Calculated properties

formula, space group, case, method, remark, result
anatase TiO₂ co-doped with 2 Sc on Ti and 2 Cl on O sites per 8 formula units, -, "fully optimized lattice, most stable atomic arrangement found", LDA, the same calculation in r2SCAN+rVV10 missed its lab check; these methods wrongly put other TiO2 phases below rutile, total energy referenced to the rutile polymorph 48.2 meV per formula unit
Al3Zr, I4/mmm, "Si on Zr's site, D023 structure", RPBE, not checked against measurements, "formation energy above that of the most favorable Si site, at the Al-rich extreme where the formation energy of a native defect falls to zero 0.13 eV; formation energy above that of the most favorable Si site, at the Zr-rich extreme where the formation energy of a native defect falls to zero 3.39 eV; formation energy relative to the most stable Si site, at the midpoint of the chemical potential range 1.76 eV"
F/Si(100)-(2×1) with F-Si-Si-F dimers, -, "etch step (*Si)CF3 + HF(g) → *SiF + CHF3(g) (HF breaking the last C-Si back bond; once the site has reacted with 2 F2; C in place of the reacting Si atom), simulation cell of 1.18 nm²", HSE06-D3(BJ)//r2SCAN+rVV10 with a ωB97M-V cluster correction, r2SCAN+rVV10 missed its lab check on barriers, "activation barrier relative to the adsorbed reactants 2.06 eV; transition-state energy relative to the separated reactants 1.80 eV; overall E_a (max. rise from any state to a later one, incl. desorption) 2.06 eV"
HfAl, Cmcm, 0.2 at.% excess Al, PBEsol + transition-state theory with r2SCAN vibrations, the same calculation in r2SCAN missed its lab check on diffusion in compounds; a lower path may exist, "Arrhenius activation energy of the c-axis mass-transport diffusion coefficient of Al (not the tracer coefficient) at 300 °C 3.69 eV; base-10 logarithm of the net-transport diffusion coefficient of aluminum along [001], as distinct from its tracer value, in cm²/s at 100 °C -49.3; base-10 logarithm of the net-transport diffusion coefficient of aluminum along [001], as distinct from its tracer value, in cm²/s at 300 °C -31.9; base-10 logarithm of the net-transport diffusion coefficient of aluminum along [001], as distinct from its tracer value, in cm²/s at 400 °C -27.1"
amorphous In-Ga oxide (In:Ga = 1:2), -, "O atom (bonded to 2 In and 2 Ga at 1.86 to 2.56 Å), defect-free, quenched sample 1", r2SCAN with semicore states, such values missed their lab check; a learned potential made the glass, C_Q(¹⁷O) 3.68 MHz
adsorbate-free anatase TiO₂(101), -, "ordered monolayer of the thiol C2H6S (R-SH → RS* + H*, R = ethyl, H* on a surface anion), 2.58 molecules/nm², 1 per cell", optB88-vdW on rev-vdW-DF2 geometries, "not checked against measurements; protons moved, so the layer isn't quite the equation's product", reaction energy per molecule relative to the uncoated surface and gas-phase molecules (negative = favorable) -1.08 eV
a-SiO₂ (4.1 OH/nm²), -, "triethylaluminium adsorbed on a full inhibitor layer of (dimethylamino)trimethylsilane (bound by SiMe3(NMe2) + H* → SiC3H9* + C2H7N; 2.8 per nm²), surface cell area 1.45 nm², p = 10 Pa", transition-state theory on r2SCAN+rVV10, not checked against measurements; one patch of a glass that a learned potential made; the slab has a lower form; with estimated vibrations, "log10(θ) at adsorption-desorption equilibrium for the intact molecule, 250 °C, reactions ignored -7.5"
[Au(C₃H₄N₂)(H₂O)₃]³⁺ in aqueous solution, -, "square planar, singlet, ligand bound by 1 ring N, protonated at ring N; ligand, in any protonation state: imidazole", ωB97M-V/SMD//B3LYP-D4 with no outer waters, -, Au–ligand Wiberg bond order (ring N donor) 0.55; WBI_min(Au–OH2) 0.31; WBI_max(Au–OH₂) 0.41
bare TiN(100), -, "tricarbonyl(cycloheptatriene)molybdenum adsorbed on a full inhibitor layer of acetic acid (bound by AcOH → C2H3O2* + ½ H2; 5.6 per nm²), 1.78 nm² cell, gas at 10 Pa", transition-state theory on optB88-vdW//r2SCAN+rVV10, not checked against measurements; with estimated vibrations, "log10(θ) at adsorption-desorption equilibrium for the intact molecule, 250 °C, reactions ignored -7.7"
oxidative attack by H₂O₂ on the Si–H bond of SiH₂F-H in water, -, "stepwise oxidation mechanism, 3 additional explicit waters, etchant concentration 1 mol/L", ωB97M-V/SMD//B3LYP-D4, this method missed its lab check; the change with temperature is unreliable, "Gibbs energy of activation at 80 °C taken as the largest increase from the reactants or any preceding minimum 110.0 kJ mol⁻¹; log₁₀(k_TST/s⁻¹) per bond (80 °C, [etchant] = 1 M) -3.4"
amorphous InGaZnO4, -, "O atom (bonded to 2 In and 1 Ga; 3.86 Å from the defect) at interstitial H (charge +1; as a hydroxyl; nearest metals In at 2.6 Å, In at 2.7 Å, Ga at 3.0 Å, Ga at 3.0 Å and Zn at 3.4 Å)", r²SCAN, "not checked against measurements; a learned potential made the glass; without the cell's charged background, about 0.2 eV higher per unit of positive charge; with the core hole its sign may differ", "initial-state O 1s core-level binding energy shift relative to the O average in the defect-free film -0.07 eV; O 1s BE shift (initial state only, same atom, defective minus pristine) 0.00 eV"
cubic Ni, Fm-3m, "F–vacancy complex, ferromagnetic state, F–Ni coordination number 9", RPBE, -, d_min(F-Ni) 2.19 Å; F offset from the closest perfect-lattice Ni position (a vacancy) 0.51 Å
"In-Ga-Zn oxide (amorphous, 2:1:2 metal atomic ratio)", -, "O atom (bonded to 3 In and 1 Zn; 2.68 Å from the defect) at an O vacancy holding one H (charge -1; as H on metal; the missing O was bonded to 2 In and 2 Zn; nearest metals Zn at 2.0 Å, In at 2.1 Å, In at 2.3 Å, Zn at 2.4 Å and Ga at 2.7 Å)", r²SCAN, "not checked against measurements; a learned potential made the glass; it may ionize in a larger cell; metals trap two of the electrons, and in HSE06 such forms are almost never as stable as charge +1; without the cell's charged background, about 0.2 eV higher per unit of positive charge; with the core hole its sign may differ", "initial-state O 1s core-level binding energy shift relative to the O average in the defect-free film 0.42 eV; O 1s BE shift (initial state only, same atom, defective minus pristine) 0.22 eV"
zinc-blende InP, F-43m, "vacancy of P, charge +2, spin 1/2, about C3v symmetry, nucleus: P with 4 In at 2.51 to 2.59 Å, 2.51 Å from the atom with the most spin, mean of 3 alike", DD-PBE0 on HSE06 geometries, this charge is never the stable one; the isotropic part lacks core polarization, A_iso(³¹P) 4.41 MHz; ³¹P dipolar HFC A_dip (A∥ = A_iso + 2A_dip) 6.73 MHz
isolated Xe⁰–Pb⁰ atom pair, -, "lowest electronic state found, head-on collision, vs. center-of-mass energy", scalar-relativistic MP2, "not checked against measurements; lacks spin-orbit coupling, which matters here", internuclear separation at closest approach for E = 1 eV 2.605 Å; internuclear separation at closest approach for E = 3 eV 2.340 Å; internuclear separation at closest approach for E = 10 eV 2.005 Å; internuclear separation at closest approach for E = 30 eV 1.683 Å; internuclear separation at closest approach for E = 100 eV 1.341 Å
monoclinic HfO₂, P2₁/c, "Sc_Hf center, spin magnetic moments of 1 and 0 μB in charge states 0 and -1, respectively", HISS, the same atoms are lower as another defect, mass-weighted displacement ΔQ between charge states 0 and -1 3.19 amu^½ Å; maximum displacement of any atom between the q = 0 and q = -1 geometries 0.17 Å
rhombohedral LiTaO₃, R3c, "LiNbO₃-type crystal, [1-100] shear loading on (11-20), cell otherwise free to relax", r²SCAN, -, lowest Christoffel eigenvalue ρv² over all propagation directions at 10.5% shear strain 51.7 GPa; lowest Christoffel eigenvalue ρv² over all propagation directions at 14% shear strain 30.9 GPa
gas-phase reaction CH3CH2SH + Si(O)(OSiH3)3 → CH2CH2SH + Si(OH)(OSiH3)3, -, "second reactant: a molecular model of a non-bridging oxygen, which is an Si-O radical; surface modeled: silica", ωB97M-V//ωB97X-D3(BJ), -, Eckart tunneling correction factor for the highest transition state at 100 °C 1; Eckart tunneling correction factor for the highest transition state at 200 °C 1; Eckart tunneling correction factor for the highest transition state at 300 °C 1; Eckart tunneling correction factor for the highest transition state at 400 °C 1
O_i point defect near the interface of a-Al₂O₃ on a-InGaZn₄O₇, -, "5.4 Å inside a-Al₂O₃ from interface 2, coordinated by 1 O (q = +2) or 4 Al (q = -2)", HSE, one site in one model; a metastable level; not converged with the cell's size; its depth differs with its charge; this method missed its lab check, "ε(-1/-2) − E_VBM, a-InGaZn₄O₇ 1.21 eV; E_C − E_t (-1/-2, a-InGaZn₄O₇) 1.26 eV; ε(-1/-2) − E_VBM, a-Al₂O₃ 1.01 eV; E_C − E_t (-1/-2, a-Al₂O₃) 4.43 eV"
an isolated pair of neutral Sn and Ir atoms, -, lowest electronic state found, scalar-relativistic r2SCAN, -, highest occupied molecular orbital energy at a separation of 1.5 Å -4.82 eV; highest occupied molecular orbital energy at a separation of 1.6 Å -5.08 eV; highest occupied molecular orbital energy at a separation of 1.8 Å -5.07 eV; highest occupied molecular orbital energy at a separation of 2 Å -5.15 eV; highest occupied molecular orbital energy at a separation of 2.2 Å -4.98 eV
aqueous cleavage of the Si-O bond of SiH2(OH)-OSiH3 (a cluster model of hydrogen silsesquioxane) by water (helped by H3PO4), -, "explicit solvation by 3 further H2O, 1 mol dm⁻³ etchant, by an associative mechanism", PBE0-D3(BJ)/SMD//B3LYP-D4, this method missed its lab check, "Gibbs energy of activation at 25 °C taken as the largest increase from the reactants or any preceding minimum 64.7 kJ mol⁻¹; log₁₀(k_TST/s⁻¹) per bond (25 °C, [etchant] = 1 M) 1.5"
Cu2O(100) with 5.6 bridging OH per nm² (a model of copper's native oxide), -, "reaction OH* + aniline → NHPh* + H2O, 1.43 nm² cell, gas at 10 Pa", transition-state theory on HSE06-D3(BJ)//r2SCAN+rVV10, not checked against measurements, k_B T² d ln k_des/dT for the gaseous product at 250 °C 0.41 eV; common logarithm of k_des in s⁻¹ for the volatile product at 250 °C 11.6
2H-MoSe₂, -, Zn_Mo center, DD-RSH-CAM, -, nearest-neighbor Zn-Se distance (charge state -2) 2.57 Å; magnitude of the Zn displacement from its lattice site for defect charge -2 0.08 Å
Si(OH)₃-OSiH₃ (SiO₂ cluster model) + H2O at TS1 of aqueous Si-O bond cleavage, -, "3 further explicit waters, in pure water, associative path; at this point: Si-O forms", B3LYP-D4/C-PCM, -, "Si–O distance to the leaving group 1.671 Å; imaginary frequency magnitude 120 cm⁻¹; silicon–oxygen separation along the forming bond 2.235 Å; ∠(forming bond, bond to LG) 179 deg"
formation of the SF⁺/Br⁻ ion pair in electron collisions with free SFBr molecules, -, -, r2SCAN-D4//ωB97X-D3(BJ), not checked against measurements, 0 K thermochemical threshold energy 9.08 eV
L21 Pd₂ZrAl, -, -, r²SCAN, not checked against measurements; the lattice has imaginary phonons at 295 K in one or more functionals, open-sheet share of the Fermi surface area 76 %; closed electron pocket share of the Fermi surface area 13 %; fraction of the total Fermi surface area in closed hole pockets 11 %
aqueous ligand substitution [TeO(OH)₅]⁻ + HF → [TeOF(OH)₄]⁻ + H₂O, -, -, r2SCAN-D4/SMD//B3LYP-D4 with 12 explicit outer waters, "not checked against measurements, and ωB97M-V/SMD's mean absolute error on binding constants is 1.8 log units", log K value for the reaction at 25 °C 0.7
3C-GaP, -, "Mo_Ga center, charge state -1", r²SCAN, -, molybdenum–phosphorus distance for the 4 closest phosphorus neighbors 2.33 Å; stretching force constant between molybdenum and each of its 4 nearest phosphorus atoms 10.3 eV/Å²
splitting of Al(CH₃)₂F* into co-products Al(CH₃)F* and CH₃* on the (321) face of molybdenum, -, -, r2SCAN+rVV10//rev-vdW-DF2, this method puts whole depositions too far uphill, "energy change of the surface reaction, each species adsorbed on its own -0.65 eV"
reaction Al(Me-amd)(CH3)* → Al(Me-amd)* + CH3* on Co(0001), -, "Me-amd: N,N'-dimethylacetamidinate", r2SCAN+rVV10//rev-vdW-DF2, the same calculation in rev-vdW-DF2 missed its lab check, E_a from the adsorbed reactant 1.84 eV
polar orthorhombic (Pca21) ZrO₂ with Ge on 6.25% of the cation sites, -, "(001)-oriented film, ε = +1% (biaxial), one Zr₃₀Ge₂O₆₄ special quasirandom structure, monodomain, x1 along the long cell axis, x3 along P referenced to fluorite", LDA, not checked against measurements, second-order elastic constant C44 78 GPa; second-order elastic constant C55 62 GPa; second-order elastic constant C66 98 GPa
"antipolar orthorhombic (Pbca) ZrO₂ doped with 6.25 cat.% Sc, charge-compensated by oxygen vacancies on 1.56% of the O sites", -, "in-plane cell vectors of the polar phase's (001) plane scaled by +1% biaxial strain, own orientation of lowest energy, one special quasi-random Zr₃₀Sc₂O₆₃ cell", r2SCAN+rVV10, -, "effective CN of Sc 6.3; d_mean(Sc), bond length 2.151 Å; effective CN of Zr 6.7; d_mean(Zr), bond length 2.151 Å; effective CN of O 3.4; d_mean(O), bond length 2.149 Å"